First-principles data

ordered ZrSe1.5S1.5 in Pm was studied in diffusion Monte Carlo on cohesion (with LDA's fixed nodes, against r2SCAN+rVV10), where its correction by diffusion Monte Carlo to the cohesive energy equals -0.13 eV per atom.

Within diffusion Monte Carlo on cohesion (with LDA's fixed nodes, against r2SCAN+rVV10), AlSiCN in P3m1 is found to have a correction by diffusion Monte Carlo to the cohesive energy of -0.13 eV per atom.

Within diffusion Monte Carlo on cohesion (with LDA's fixed nodes, against r2SCAN), Na4P2S6 in C2/m is found to have a correction by diffusion Monte Carlo to the cohesive energy of 0.00 eV per atom.

Within diffusion Monte Carlo on cohesion (with LDA's fixed nodes, against r2SCAN), SrCa2Sb2 in P-3m1 is found to have a correction by diffusion Monte Carlo to the cohesive energy of -0.13 eV per atom.

Within diffusion Monte Carlo on cohesion (with LDA's fixed nodes, against r2SCAN), zincblende AlP in F-43m is found to have a correction by diffusion Monte Carlo to the cohesive energy of -0.06 eV per atom.

Within diffusion Monte Carlo on cohesion (with LDA's fixed nodes, against r2SCAN), Sr3Y2O6 in I4/mmm is found to have a correction by diffusion Monte Carlo to the cohesive energy of -0.07 eV per atom.

Within diffusion Monte Carlo on cohesion (with LDA's fixed nodes, against r2SCAN), Ca(SH)2 in Pnnm is found to have a correction by diffusion Monte Carlo to the cohesive energy of -0.01 eV per atom.

Within diffusion Monte Carlo on cohesion (with LDA's fixed nodes, against r2SCAN), 3C-SiC in F-43m is found to have a correction by diffusion Monte Carlo to the cohesive energy of 0.04 eV per atom.